First-principles data

Q: What does r²SCAN give for B substituted at the W position in non-crystalline W₆₄B₂₀N₁₆ (mean over sites) (remark: a learned potential made the glass)?
A: The Bader partial charge of boron is -0.33 e, the volume of the Bader basin of B is 8.9 Å³, the on-site magnetic moment of B is 0 Bohr magnetons and the dNN of B is 1.84 Å.

Q: What does r²SCAN give for a pair made of Mg replacing B and a B-site vacancy in h-BN (at the measured lattice, charge -2)?
A: The net Bader charge of one boron atom located 2.4 Å from the centre of the defect is 2.24 e, the net Bader charge of one boron atom located 2.9 Å from the centre of the defect is 2.17 e, the net Bader charge of one nitrogen atom located 2.9 Å from the centre of the defect is -2.21 e, the net Bader charge of one nitrogen atom located 3.1 Å from the centre of the defect is -2.23 e, the net Bader charge of one boron atom located 3.1 Å from the centre of the defect is 2.12 e and the net Bader charge of one nitrogen atom located 3.2 Å from the centre of the defect is -2.20 e.

Q: What does r²SCAN give for one B atom captured by the Ta monovacancy in Ta₄N₅ (space group I4/m, tetragonal) (B next to 3 N)?
A: The partial charge on boron from Bader analysis is 2.15 e and the Bader atomic volume of boron is 2.3 Å³.

Q: What does r²SCAN give for a single B atom inserted into amorphous Ru₅₀Ta₅₀ (in one cell, at the highest saddle of the easiest endless path, with nearby atoms Ru 1.97, Ru 2.00, Ru 2.00, Ta 2.25, Ru 2.51 Å away) (remark: a learned potential made the glass)?
A: The B net atomic charge (Bader partitioning) is -0.19 e, the approximate partial volume of B is 9.1 Å³ and the largest displacement of any host atom (here Ru) is 0.55 Å.

Q: What does r2SCAN on r2SCAN+rVV10 geometries give for a B atom (in BCl2; bonded to 2 Cl, and to F of the surface) of reacted BCl3 (split into BCl2F (with F from the slab, with no bond to the surface) and Cl (on Al)) on AlN(10-10), with one F on each top Al and one H on each top N (coverage 1.08 per nm²) (remark: other products may be lower)?
A: The Bader charge on B in the ground state is 2.21 e, the Bader charge on B in the core-hole state, including the charge of the hole is 1.23 e and the gain in QTAIM electron population of the adsorbate due to the core hole (exaggerates the charge transfer) is 0.34.

Task: estimate the r²SCAN result for (101̄0) cleavage with B occupying interstitial sites on the fracture plane in TaN (space group P6̄m2, hexagonal) (WC-type structure, 2.95 B per nm² or 1 per 4 primitive cells of the plane, neutral cell, cut between atomic planes 1.70 Å apart, with N outermost on one side and Ta on the other, with B on the relaxed surface after cleaving, on the side cut with Ta outermost) (remark: r2SCAN probably overstates the clean faces' magnetism).
Answer: partial charge on boron from Bader analysis -0.59 e, nearest B–N separation 1.561 Å and B height above the topmost host atom -1.54 Å